The (100) surface of Sc2Zn2Sn [P4/mbm] (10.2 Å film) was studied in DFT-LDA (remark: doubtful: it includes the strain energy of another functional's geometry), where its surface energy σ equals 1.5 J/m^2.
Within r2SCAN meta-GGA, a (11-20) slab of SrIn2SnO6 [R-3] (11.1 Å film) is found to have a computed minimum direct energy gap of 2.371 eV.
A (110) slab of RuRh4Al5 [P4/mmm] (4.2 Å film) was studied in GGA-PBEsol, where its average DOS within approximately ±0.2 eV of the Fermi level equals 0.719 states/eV per atom.
The (100) surface of BaMnFeP2 [I-4m2] (7.6 Å film) was studied in HSE06 hybrid DFT (remark: doubtful: it includes the strain energy of another functional's geometry), where its surface energy σ equals 1.0 J/m^2.
A sheet of MoVSeTe3 [C2/m] (2 layers) was studied in HSE06 hybrid DFT, where its average DOS within approximately ±0.2 eV of the Fermi level equals 0.381 states/eV per atom.
Within r2SCAN meta-GGA, As(S) (next to 2 In, 3 Na and 1 Tl) in Na2TlInS4 [P2/m] (1 in 16) is found to have an energy of substitution of 2.5 eV.
Within mBEEF, La2AsBi [R-3m] (remark: doubtful: the average over energy may be far from the value at the Fermi level itself, and can even change the other way) is found to have an average DOS within approximately ±0.4 eV of the Fermi level of 0.146 states/eV per atom.
Within HSE06 hybrid DFT, ZnWO4 [I41/a] is found to have a computed bandgap energy of 3.6 eV.
A (001) slab of SrPd2Sb [Pnma] (9.5 Å film) was studied in GGA-PBEsol, where its average DOS within approximately ±0.2 eV of the Fermi level equals 0.474 states/eV per atom.
Na(Sn)× (6-fold site) in KNaSn2Cl6 [R3] (30-atom cell) was studied in r2SCAN+D3(BJ)-ATM, where its M_tot per cell equals 1 Bohr magnetons and its max. atomic spin moment ms equals 0.290 Bohr magnetons.
Within HSE06 hybrid DFT, a (110) slab of Ag2O3 [Fdd2] (12.1 Å film) is found to have a computed minimum direct energy gap of 0.952 eV.
Within PBEsol+DMFT, S(N) (site 1 of 3) in Ti4CrC2N3 [R3m] (1 in 12) is found to have a long-time d-shell moment in the paramagnet (maximum over sites) of 2.567 Bohr magnetons and a largest instantaneous d-shell moment m_inst of 2.870 Bohr magnetons.
A (11-20) slab of Mg2Pb3S3Se2 [R3m] (8.1 Å film) was studied in HISS+SOC (remark: doubtful: the cells may differ in a second way, such as a distortion that only some of them made, so their differences needn't come from the stated change), where its E_vac − E_CBM equals 3.3 eV.
Zr(Ca) in rhombohedral CaC6 (1 in 8) was studied in r2SCAN meta-GGA (remark: doubtful), where its energy of substitution equals 1.3 eV.
Rb2Pt4Se3S3 [P1] was studied in r2SCANh, where its computed bandgap energy equals 1.8 eV.
Within DFT-LDA, P(S) (site 5 of 6) in Cd3HgZn2S6 [P3m1] (1 in 18) (remark: doubtful: it includes the strain energy of another functional's geometry) is found to have an energy of substitution of 2.0 eV.
Within r2SCAN+SOC, As substituting for Ir in IrAl3 [P63/mmc] (12.5% As) is found to have an average DOS within approximately ±0.4 eV of the Fermi level of 0.203 states/eV per atom.
PdAuAg [C2] was studied in PET-MAD-S 1.6 (machine-learned potential), where its bulk modulus B0 equals 124 GPa.
Ta2Te8ICl [P1] was studied in rev-vdW-DF2, where its mixing enthalpy with respect to P-1 TaTe4I and P-1 TaTe4Cl equals 4.934 meV/atom.
Within PET-OMAD-S (machine-learned potential), Ca2YAu3 [Cmmm] is found to have a lowest zone-center optical phonon frequency (negative if imaginary) of 36.11 cm⁻¹.
A (110) slab of TiFe2In [P4/mmm] (4.2 Å film) was studied in GGA-PBEsol (remark: doubtful), where its WF equals 4.3 eV.
A (100) slab of Cs2BaI4 [C2/m] (13.4 Å film) was studied in DFT-LDA, where its E_vac − E_CBM equals 2.2 eV.
ordered BaTe0.25Se0.75 [Im-3m] was studied in r2SCAN meta-GGA, where its hole conductivity effective mass (directional harmonic mean) equals 0.345 m_0.
Within r2SCAN meta-GGA, Zr substituting for Hf (next to 4 C and 1 N) in Hf8C4N3 [C2/m] (1 in 16) is found to have a unit cell dimension a of 9.154 angstrom, a unit-cell edge length b of 9.196 angstrom, a c lattice constant of 6.485 angstrom, a ⟨d⟩ from the doped site to its 5 NNs of 2.310 angstrom and a relative change in volume per atom of 0.303 %.
Within HSE06 hybrid DFT, ordered Sn0.25Si0.75 [P3m1] is found to have an average DOS within approximately ±0.4 eV of the Fermi level of 0.038 states/eV per atom.
U2SiGeO8 [I-4] was studied in GGA-PBEsol, where its atomic volume equals 12 Å3/atom.
Sr3Ca4Zn [P4/mmm] was studied in PET-MAD-S 1.6 (machine-learned potential), where its shear modulus (VRH average) equals 10.79 GPa, its Young's modulus (Voigt–Reuss–Hill average) equals 26.33 GPa, its C11 equals 35.38 GPa, its C12 equals -1.25 GPa, its C13 equals 11.09 GPa and its C33 equals 29.39 GPa.
Sr(Ba) in Ba6ZrO8 [I4/mmm] (1 in 12) was studied in HSE12, where its computed largest Eg near the Fermi energy equals 4.443 eV and its computed HOMO-LUMO gap equals 4.443 eV.
Sn5CdTe5Se [Cm] was studied in r2SCAN meta-GGA, where its average distance from Se to its 6 nearest neighbors equals 3.058 angstrom and its average distance from Te to its 6 nearest neighbors equals 3.187 angstrom.
Within HSE12, Ti2RuNiBi2 [I-42d] is found to have a computed bandgap energy of 0.8 eV.
NiV2O6 [C2/c] was studied in GGA-PBEsol, where its max. atomic spin moment ms equals 1.487 Bohr magnetons.
A (110) slab of MgHN [Ama2] (3.5 Å film) was studied in WC, where its VBM depth below vacuum equals 4.5 eV.